First-principles data

1. Al6AsSb5 [Cm], neutral Sb vacancy (site 3 of 5), 48-atom cell, from the pure elements: r2SCAN meta-GGA formation energy 3.97 eV
2. Cr3NbTi2N6 [P3m1], neutral N vacancy (site 3 of 6), 48-atom cell, from the pure elements: SOGGA (remark: doubtful: it includes the strain energy of another functional's geometry) formation energy 2.26 eV
3. Sn₂Ca₂AsP, (110)-oriented slab, approximately 12 Å thick, with Y on the outermost Ca sites: DFT-LDA work function 4.07 eV
4. phenacite-type trigermanium tetranitride: HSE06 hybrid DFT computed widest gap near the Fermi level 3.760 eV, computed gap between filled and empty levels 3.760 eV